Computed values

Formula	Space group	System	Method	Remark	Result
rhombohedral Bi$_3$SbTe$_6$	R$\bar{3}$m	W at an interstitial site (W$_\text{i}$), alloy with ordered site occupancies, growth conditions best suited to forming the defect, μ_W − μ_W(elemental) = 0 eV	r2SCAN+rVV10 with HSE06 band edges	a lower state may be missing; not checked against measurements	formation energy with Fermi level at valence band top (charge +6) 2.24 eV; formation energy with Fermi level at valence band top (charge +5) 2.25 eV; formation energy with Fermi level at valence band top (charge +4) 1.96 eV; formation energy with Fermi level at valence band top (charge +3) 1.87 eV; formation energy with Fermi level at valence band top (charge +2) 2.21 eV; formation energy with Fermi level at valence band top (charge +1) 2.76 eV
cubic MgZn$_3$Se$_4$	P$\bar{4}$3m	Ba on the Zn site (Ba$_\text{Zn}$), chemically ordered alloy, growth conditions giving the lowest formation energy, Δμ(Ba) = -4.69 eV, Δμ(Zn) = -1.62 eV with respect to elemental Ba and Zn	r2SCAN with HSE06 band edges	not converged with the cell's size; not checked against measurements	formation energy with Fermi level at valence band top (charge +1) 1.72 eV; formation energy with Fermi level at valence band top (charge 0) 1.97 eV; formation energy with Fermi level in mid gap 1.97 eV
zinc-blende ZnS	-	Al on the Zn site (Al$_\text{Zn}$), growth conditions chosen to minimise the dopant's formation energy, chemical potentials of -0.28 eV (Al) and 0 eV (Zn) referenced to the elements	r2SCAN with HSE06 band edges + a hydrogenic model with r2SCAN's band mass	not checked against measurements	formation energy with Fermi level at valence band top (charge 0) 1.35 eV
wurtzite InN	P63mc	Bi on In's site, with chemical potentials relative to the elements of -0.17 eV for Bi and 0 eV for In	r2SCAN with HSE06 band edges	an unsure finite-size correction; not checked against measurements	formation energy with Fermi level at valence band top (charge +2) 0.22 eV; formation energy with Fermi level in mid gap 0.90 eV
B1 PbS	-	P on the Pb site (P$_\text{Pb}$), growth conditions chosen to minimise the dopant's formation energy, chemical potentials of 0 eV (P) and -0.63 eV (Pb) referenced to the elements	r2SCAN+rVV10 with HSE06 band edges	not checked against measurements	formation energy with Fermi level at valence band top (charge +1) 0.87 eV; formation energy with Fermi level at valence band top (charge -1) 2.83 eV; formation energy with Fermi level in mid gap 1.28 eV
YAG (Y$_3$Al$_5$O$_{12}$)	Ia$\bar{3}$d	K on the Al site (K$_\text{Al}$), substitutional 16a site bonded to 6 O, mean bond length at the site 1.92 Å, chemical-potential limit that minimises the formation energy, μ_K − μ_K(elemental) = -2.2 eV, μ_Al − μ_Al(elemental) = -6.85 eV	r2SCAN with HSE06 band edges + a polaron self-interaction correction	a lower state may be missing; not converged with the cell's size; not checked against measurements	formation energy with Fermi level at valence band top (charge -1) 7.86 eV
ZrO2	Pca21	Nb on Zr's site, in the growth that favours it most, with chemical potentials relative to the elements of -0.82 eV for Nb and -3.63 eV for Zr	r2SCAN with HSE06 band edges	an unsure finite-size correction; not checked against measurements	formation energy with Fermi level at valence band top (charge -5) 25.56 eV
HfZrO$_4$	P$\bar{1}$	Cr at an interstitial site (Cr$_\text{i}$), alloy with ordered site occupancies, growth conditions best suited to forming the defect, μ_Cr − μ_Cr(elemental) = 0 eV	r2SCAN with HSE06 band edges	a lower state may be missing; the defect may not keep this charge in a larger cell; an unsure finite-size correction; not checked against measurements	formation energy with Fermi level at valence band top (charge +6) -7.81 eV
greenockite (CdS)	-	Mn on the Cd site (Mn$_\text{Cd}$), growth conditions chosen to minimise the dopant's formation energy, chemical potentials of -0.76 eV (Mn) and 0 eV (Cd) referenced to the elements	r2SCAN+rVV10 with HSE06 band edges	not converged with the cell's size; not checked against measurements	formation energy with Fermi level at valence band top (charge +1) -0.16 eV
antiferroelectric PbZrO$_3$	-	Sn on the Pb site (Sn$_\text{Pb}$), Wyckoff site 4g, coordinated by 4 O atoms, average bond length 2.50 Å, chemical potentials set to those of the pure elements	HSE	not checked against measurements	formation energy with Fermi level at valence band top (charge -4) 14.69 eV
rutile MgF$_2$	-	Bi on the Mg site (Bi$_\text{Mg}$), growth conditions chosen to minimise the dopant's formation energy, chemical potentials of 0 eV (Bi) and -4.55 eV (Mg) referenced to the elements	r2SCAN with HSE06 band edges	the defect may not keep this charge in a larger cell; an unsure finite-size correction; not checked against measurements	formation energy with Fermi level at valence band top (charge +3) -3.65 eV; formation energy with Fermi level at valence band top (charge -4) 39.52 eV
monoclinic ScAl$_7$N$_8$	Cm	B on the N site (B$_\text{N}$), chemically ordered alloy, 2a site, 4 Al neighbors, mean bond length 1.94 Å, elemental reservoirs	HSE	not checked against measurements	formation energy with Fermi level at valence band top (charge +5) -1.63 eV; formation energy with Fermi level at valence band top (charge +4) -0.64 eV
3R-MoS$_2$	-	Er on the Mo site (Er$_\text{Mo}$), growth conditions chosen to minimise the dopant's formation energy, chemical potentials of -5.88 eV (Er) and -2.91 eV (Mo) referenced to the elements	r2SCAN+rVV10 with HSE06 band edges + a hydrogenic model with r2SCAN's band mass	the guest's 4f shell is frozen; not checked against measurements	formation energy with Fermi level at valence band top (charge 0) 3.83 eV
rhombohedral Bi2Te3	R-3m	Sn on Te's site, on the 6c site with 3 Bi + 2 Te neighbours at a mean 3.36 Å, in the growth that favours it most, with chemical potentials relative to the elements of -0.12 eV for Sn and -0.45 eV for Te	r2SCAN+rVV10 with HSE06 band edges	not checked against measurements	formation energy with Fermi level at valence band top (charge 0) 1.18 eV; formation energy with Fermi level at valence band top (charge -1) 1.55 eV; formation energy with Fermi level in mid gap 1.13 eV
zircon-type HfSiO$_4$	-	Ar at an interstitial site (Ar$_\text{i}$), growth conditions chosen to minimise the dopant's formation energy, Ar chemical potential 0 eV referenced to the element	r2SCAN with HSE06 band edges	a lower state may be missing; not checked against measurements	formation energy with Fermi level at valence band top (charge +1) 6.56 eV; formation energy with Fermi level at valence band top (charge 0) 7.88 eV; formation energy with Fermi level at valence band top (charge -1) 14.12 eV; formation energy with Fermi level at valence band top (charge -2) 19.61 eV; formation energy with Fermi level in mid gap 7.88 eV
tetragonal GaAlSb$_2$	P$\bar{4}$m2	Rh on the Ga site (Rh$_\text{Ga}$), chemically ordered alloy, growth conditions giving the lowest formation energy, Δμ(Rh) = -1.83 eV, Δμ(Ga) = -0.41 eV with respect to elemental Rh and Ga	r2SCAN+rVV10 with HSE06 band edges	a lower state may be missing; not checked against measurements	formation energy with Fermi level at valence band top (charge +1) 2.74 eV; formation energy with Fermi level at valence band top (charge 0) 3.11 eV; formation energy with Fermi level in mid gap 3.11 eV